1. zinc-blende AsGa, Ga-N pair (Ga<sub>As</sub>–N<sub>As</sub>), charge +1, spin 1/2, about C1 symmetry, nucleus: As with 4 Ga at 2.44 to 2.54 Å, 3.83 Å from the atom with the most spin: HSE06 (remark: the isotropic part lacks core polarization; in a test radical the isotropic part was over 25% off the all-electron value) ⁷⁵As principal hyperfine coupling constant of smallest magnitude 25.7 MHz, ⁷⁵As hyperfine principal component A<sub>2</sub> (ordered by magnitude) 27.6 MHz, ⁷⁵As principal hyperfine coupling constant of largest magnitude 86.8 MHz